- 4H-SiC (space group P63mc), C on Si's site next to Mg on Si's site, 4H polytype, charge -1, spin 1/2, on the quasi-cubic site of Si and the quasi-cubic site of Si, about C1 symmetry, nucleus: Si with 4 C at 1.87 to 1.92 Å, 4.29 Å from the atom with the most spin: hybrid DFT (HSE06) (remark: the isotropic part lacks core polarization) ²⁹Si isotropic hyperfine coupling constant -5.23 MHz, anisotropic ²⁹Si hyperfine constant b (A∥ = a + 2b) -3.33 MHz